DFT results

| Crystal | Case | Theory | Remark | Result |
|---|---|---|---|---|
| cluster of 4 Sb atoms on the bare monoclinic HfO2(-111) surface | most stable flat-lying geometry | r2SCAN+rVV10 | the flat form isn't level | minimum Sb–Sb distance within the cluster 2.73 Å; nearest-neighbour distance to surface O 2.04 Å; sum of the Bader charges of the cluster atoms 0.15 e; sum of the Hirshfeld spin moments of the cluster atoms 0.0 μB; metal–support adhesion energy of the whole cluster, with the free cluster held in its adsorbed shape (positive if bound) 2.44 eV |
| F/diamond(100), coverage 23.7 F nm⁻², adsorbed on the clean 2×1 reconstruction with symmetric dimers | reaction HF(g) → F(surface) + 1/2 H2(g), lateral cell area of 1.01 nm² | RPBE//r2SCAN+rVV10 | r2SCAN+rVV10 missed its lab check on metals; a rebuilt layer, which a real surface needn't reach; r2SCAN+rVV10's magnetism here may be an artefact | cumulative average reaction energy up to this coverage, starting from zero 0.01 eV |